We ran r²SCAN on r²SCAN+rVV10 geometries on a B atom (in a molecule with no bond to the surface; bonded to 4 H and B; one of 2 alike) of intact adsorbed B2H6 on bare a-InGaZnO$_4$ surface (coverage 0.86 per nm²) (remark: one small patch, and a learned potential made the glass; at best metastable, as a reacted form is lower) and found that its Bader charge of B (ground state) is 1.83 e, its Bader charge of B (with the core hole, counting its charge) is -0.05 e, its adsorbate's gain of Bader electrons with the core hole (which overstates the charge transfer) is 0.24 and its range of the initial-state B 1s shifts over the like atoms (highest less lowest) is 0.32 eV. When BF$_3$ adsorbate on chlorinated P2_1/c HfO$_2$($\bar{1}$11), 2.3 terminal and 6.9 bridging Cl nm⁻² (coverage 0.76 per nm², intact) is calculated with ωB97M-V//r²SCAN+rVV10 (remark: not checked against measurements), the adsorption energy (negative if bound) is -0.32 eV. We ran r²SCAN+rVV10 on a surface Si atom (bonded to 3 O, and to O of the adsorbate; 3.0 Å below the adsorbate-free surface's top heavy atom) beside reacted acetone (inserted into a surface Si-O bond) on dried a-SiO$_2$ slab with a free OH coverage of 1.4 nm⁻² and strained Si exposed at the surface (coverage 0.69 per nm²) (remark: one small patch, and a learned potential made the glass; the surface is metastable, as it has a lower form; other products may be lower) and found that its shortest bond length Si-O is 1.62 Å, its longest bond length Si-O is 1.63 Å and its bond length Si-O (to the adsorbate) is 1.62 Å. When cyclo[C(C(CH)(CH$_3$))CHCHC(CH$_3$)CHCH]/Ru(0001) adsorption system is calculated with rev-vdW-DF2 (remark: this method missed its lab check), the formation energy (against CH4(g) and H2(g)) is 6.37 eV. When the C-Ga pair (C$_\text{i}$–Ga$_\text{Si}$) in Si (net spin 1 μB at charge 0 and 0 μB at charge -1, in a metastable form at charge 0) is calculated with r²SCAN (remark: this method missed its lab check), the transition level above valence band (0/-1) is 0.45 eV and the transition level below conduction band (0/-1) is 0.32 eV. We ran transition-state theory on optB88-vdW//r²SCAN+rVV10 on the reaction Mo(CO)6 → Mo(CO)5* + CO* at a full inhibitor layer of pyrrole (bound by pyrrole → C4H4N* + ½ H2; 4.6 per nm²) on bare Mo(110) (1.54 nm² cell, gas at 10 Pa) (remark: not checked against measurements; a structure isn't fully relaxed; from a constrained structure, not a true saddle; with estimated vibrations) and found that its log10 of the rate constant of the reaction from the adsorbed state in s⁻¹ (250 °C) is -27.9.